Simulation summary

| formula | symmetry | theory | absorption cross section per unit volume of a small sphere in water from 400 to 700 nm [μm²/μm³] | absorption cross section per unit volume of a small sphere in water from 700 to 1350 nm [μm²/μm³] |
|---|---|---|---|---|
| NiRu4Al5 | P4/mmm | r²SCAN | 25 | 6.1 |
| ordered Sr$_{0.5}$Ca$_{0.5}$Zn | Pmc2$_1$, #26 | r²SCAN | 50 | 4.7 |